Simulation summary

Ru(0001), with a full layer of H in fcc hollows, C atom (in C12H33HfN4, which has no bond to the surface; bonded to 3 H and N; C-N 1.45 Å; one of 3 alike) of reacted Hf(NEtMe)4 (turned into C12H33HfN4 (with H from the slab, with no bond to the surface)), coverage 0.63 per nm² | PBEsol ΔSCF on r2SCAN+rVV10 geometries (remark: not checked against measurements; other products may be lower; the hole is probably overscreened in this small cell; a charge-transfer final state, so the main line may lie higher) | core-level C 1s binding-energy shift (relative to C bonded to 3 H and N in gaseous Hf(NEtMe)4, a mean over 4 such atoms, after adding the adsorbate-free surface's work function) 1.25 eV
amorphous Al2O3 surface at a coverage of 7.2 OH per nm², C atom (in C12H33HfN4; bonded to 2 H, N and C; C-N 1.46 Å, C-C 1.53 Å; one of 3 alike) of reacted Hf(NEtMe)4 (turned into C12H33HfN4 (with H from the slab, on O)), adsorbed at a surface density of 0.45 × 10¹⁴ per cm² | r2SCAN ΔSCF on r2SCAN+rVV10 geometries (remark: not checked against measurements; one small patch, and a learned potential made the glass; the surface is metastable, as it has a lower form; other products may be lower) | C 1s core-level shift with respect to C bound to 2 H, N and C in gaseous TEMAH -0.03 eV
bare MgO(100), C atom (bonded to H and 2 C; one of 5 alike) of intact adsorbed aniline, coverage 0.71 per nm² | HSE06 ΔSCF on r2SCAN+rVV10 geometries (remark: not checked against measurements) | core-level C 1s binding-energy shift relative to C bonded to H and 2 C in gaseous aniline, a mean over 5 such atoms -0.30 eV
bare (110)-oriented tungsten surface, C atom (bonded to H and 2 C, and to 2 W of the surface) of intact adsorbed RuCp2, adsorbed at a surface density of 0.88 × 10¹⁴ per cm² | PBEsol ΔSCF on r2SCAN+rVV10 geometries (remark: not checked against measurements; partly dissociated, with a bond stretched by over 18%) | C 1s CLS (reference: C bonded to H, 2 C and Ru in RuCp2 gas, adsorbate-free surface WF added) -0.72 eV
monoclinic ZrO2(001) hydroxylated to 7.5 bridged OH groups/nm², C atom (in C6H16HfN2; bonded to 3 H and C; C-C 1.53 Å) of the adsorbed product of the step O-H* + O-Hf(NEtMe)3* → (O)2Hf(NEtMe)2* + HNEtMe (earlier: Hf(NEtMe)4 binds at O-H and loses NEtMe as HNEtMe), adsorbed at a surface density of 0.93 × 10¹⁴ per cm² | HSE06 ΔSCF on r2SCAN+rVV10 geometries (remark: not checked against measurements; the product may have lower forms) | C 1s BE shift referenced to C attached to 3 H and one C in TEMAHf vapor -0.68 eV
silicon (100) surface in the 2×1 reconstruction with one chlorine atom bonded to each dimer atom, C atom (in C4H11O3P; bonded to 2 H, C and P) of reacted BuPO3H2 (bonded to the surface, from which Cl came loose), adsorbed at a surface density of 0.42 × 10¹⁴ per cm² | HSE06 ΔSCF on r2SCAN+rVV10 geometries (remark: not checked against measurements; other products may be lower) | core-level C 1s binding-energy shift (relative to C bonded to 2 H, C and P in gaseous BuPO3H2) 0.30 eV
clean monoclinic HfO2(-111) surface, C atom (bonded to 3 H and N; one of 4 alike) of intact adsorbed Hf(NEtMe)4, adsorbed at a surface density of 0.76 × 10¹⁴ per cm² | HSE06 ΔSCF on r2SCAN+rVV10 geometries (remark: not checked against measurements) | C 1s CLS referenced to C bonded to 3 H and N in free Hf(NMeEt)4, average of 4 like atoms -0.70 eV
pristine TiN (100) facet, C atom (in C6H18HfN3; bonded to 3 H and N; one of 6 alike) of the adsorbed product of the step Hf(NMe2)4 → Hf(NMe2)3* + NMe2*, adsorbed at a surface density of 0.86 × 10¹⁴ per cm² | r2SCAN ΔSCF on r2SCAN+rVV10 geometries (remark: not checked against measurements; the program warned about the relaxation's electronic state; the product may have lower forms; the hole is probably overscreened in this small cell) | core-level C 1s binding-energy shift (relative to C bonded to 3 H and N in gaseous Hf(NMe2)4, a mean over 8 such atoms, after adding the adsorbate-free surface's work function) -1.49 eV | final-state (screening) part of the C 1s shift (relative to C bonded to 3 H and N in gaseous Hf(NMe2)4, a mean over 8 such atoms, after adding the adsorbate-free surface's work function) -2.04 eV